* Ga₂O₃ (gallium oxide) [Pbcn], +0.5% biaxial strain in the (010) plane: HSE06 lowest zone-center optical phonon frequency (negative if imaginary) 137.1 cm^-1
* CdAl4P4Se [R3m]: MACE-MPA-0 (machine-learned potential) (remark: without LO-TO splitting) ω_max(Γ) 427 cm^-1
* MgBaPH [P3m1]: mBEEF electron effective mass m* 0.52 m_e
* intermetallic KAu₂ [Imma]: SOGGA near-Fermi-level density of states (DOS, window half-width ≈ 0.2 eV) 0.237 states/eV per atom
* Al₂Te₃ (aluminum telluride) [I4₁md]: PBEsol lowest zone-center optical phonon frequency (negative if imaginary) 29.99 cm^-1
* WNbSSe₃ [P3m1], at 2 GPa: r2SCAN+D3(BJ) dilatation ΔV/V -3.794 %
* AlGa₃P₂Sb₂ [Amm2]: LDA (remark: doubtful: the gap is so narrow that the bands may be crossed or inverted) calculated min. direct gap 0.103 eV
* LiPd₂H (lithium palladium hydride) [Fd3̄m]: rSCAN (remark: doubtful: it includes the strain energy of another functional's geometry) enthalpy of formation -0.14 eV/atom
* Hf2TiGeC4 [P3m1]: mTASK electron effective mass m* 0.55 m_e
* CdZn₃Mg₂S₂Se₄ [P1], -4.5% biaxial strain in the (100) plane, other dimensions held: r2SCAN+SOC calculated min. direct gap 2.480 eV
* BTeF [R3m]: rev-vdW-DF2 isotropic shear modulus μ (Hill approximation) 20.35 GPa, Young's modulus (Voigt–Reuss–Hill average) 48.76 GPa, c11 118.5 GPa, c12 16.36 GPa, c13 4.73 GPa
* V₂CdCl₆ (vanadium cadmium chloride) [C2/m]: rVV10 (remark: not the ground state) bulk modulus B_0 27 GPa
* ordered MgS₀.₅Te₀.₅ [P3m1], -3% uniaxial strain along [0001], other dimensions held: GLLB-SC calculated min. direct gap 3.586 eV
* ZrHfGe₂O₈ [I4̄m2]: HSE06 calculated min. direct gap 6.305 eV
* intermetallic BaZn₃In [I4mm]: vdW-DF3-opt2 calculated bandgap 0.00 eV
* Mg₂SrSb₂O₈ [R3̄], on the lattice of SrMg2P2O8: r2SCAN mean distance to the closest neighbouring atom 1.937 Å, mean Sb-site bond distance (CN = 4) 1.848 Å